the reactant complex of the gas-phase reaction Hf(CH3O)3Cp + Si(OH)(CH3)(OSiH3)2 → Hf(OSi(CH3)(OSiH3)2)(CH3O)2Cp + CH3OH (singlet; second reactant: a molecular model of a silanol beside a methyl; surface modeled: a low-k organosilicate) was studied in PW6B95-D3(BJ)//ωB97X-D3(BJ) (remark: not checked against measurements), where its 298 K enthalpy referenced to the isolated reactants equals -62.5 kJ/mol.
GaN:Mg,Si (16.7 and 16.7 cat%, respectively), layered hexagonal structure with the layers fixed flat (zero external stress, random alloy modelled by one Ga32Mg8Si8N48 SQS) was studied in DFT-PBEsol (remark: not checked against measurements), where its lattice constant a equals 3.322 Å and its unit-cell dimension along the c axis equals 4.524 Å.